Computed values

IrZrSi(1 0 1) surface (Pnma, No. 62) | DFT (r2SCAN) | vacuum work function: 3.67 eV
TiRu2Sb(1 1 2) surface (I4/mmm, No. 139) | DFT (r2SCAN) | vacuum work function: 4.19 eV
ZrSc4N5(0 0 1) surface (I4/m, No. 87) | DFT (r2SCAN) | vacuum work function: 2.35 eV
Nb2CCl2(0001) surface (P-3m1, No. 164) | r2SCAN+rVV10 | vacuum work function: 4.28 eV
Pt2NiZr3(1 0 0) surface (Cmcm, No. 63), spin polarization neglected | DFT (r2SCAN) | vacuum work function: 3.91 eV
Be4Ni5Si2(0 1 1) surface (Immm, No. 71), spin polarization neglected | DFT-LDA | vacuum work function: 4.81 eV
Pd2AuAl (P4/nmm), (001) surface | DFT (r2SCAN) | vacuum work function: 4.90 eV
TaYN2(1 1 2) surface (Pnma, No. 62) | DFT (r2SCAN) | vacuum work function: 3.58 eV
Sn4Cu4Pr3(1 1 4) surface (Immm, No. 71) | DFT (r2SCAN) | vacuum work function: 3.80 eV
Ti2TcFe (P4/mmm), (114) surface | DFT (r2SCAN) | vacuum work function: 3.83 eV
hexagonal SnPt(10-10) surface | DFT (r2SCAN) | vacuum work function: 4.45 eV
InSc2N(10-12) surface (P63/mmc, No. 194) | DFT (r2SCAN) | vacuum work function: 3.22 eV
Mo3N2 (P63/mmc), (10-10) surface | DFT (r2SCAN) | vacuum work function: 4.87 eV
Au2Pt6CaNaB2(0001) surface (P6/mmm, No. 191) | DFT (r2SCAN) | vacuum work function: 4.18 eV
HfWN2 (P63/mmc), (10-11) surface | DFT (r2SCAN) | vacuum work function: 3.25 eV
SnCdPtPd(1 0 1) surface (Cmcm, No. 63) | DFT (PBEsol) | vacuum work function: 4.47 eV